Compound; Symmetry; Functional; Calculated band gap [eV]; expt.
InGaAl2Sb4; P3m1, trigonal; hybrid DFT (HSE06); 0.59; -
Ti3Al; Fmmm; hybrid DFT (HSE06); 0.00; Ti3Al (P63/mmc): band gap = 0 eV (metallic, no gap)
Hf3Se4Te2; C2/m, monoclinic; MGGAC; 0.48; -
Ga2TeS4; C2/m, monoclinic; RS-DDH+SOC; 2.42; -
CdPb4S5; Immm; DFT (r2SCAN); 0.86; -
MnCu2SnTe3Se; Cm, monoclinic; PBEsol+DMFT; 0.23; -
Sc3GaO; P63/mmc; HSE12s; 0.00; -
Sr2SiO4; I4/mmm, tetragonal; vdW-DF3-opt2; 4.19; -